Computed values

* Cl6 Th1 Tl2 (C2/c): r2SCAN+rVV10 net moment 0.00 μB/atom
* Cs2 Ni1 O4 (Pnma): r2SCAN+U density 4.45 g/cm³, energy above competing phases 280 meV/atom
* Cr1 O6 Sr2 W1 (I4/mmm): r²SCAN energy of formation -2.81 eV/atom
* Ca7 Ni4 Sn13 (P4/m): r²SCAN net moment 0.00 μB/atom
* beta-plumbous oxide (Pbcm): r²SCAN net moment 0.00 μB/atom
* NbW3O8 (P1): r²SCAN (remark: the magnetic order is undecided) largest atomic moment 0.16 μB, magnetisation 0.00 T, size of the spin polarisation at Fermi level 0.0 %, lead of parallel spins over the best other order -3 meV per magnetic atom
* iridium monoboride (P6_3/mmc): r²SCAN shear modulus 95 GPa, Young's modulus 256 GPa
* B1 Co1 Gd1 Ni3 (Cmmm): r²SCAN energy of formation -0.36 eV/atom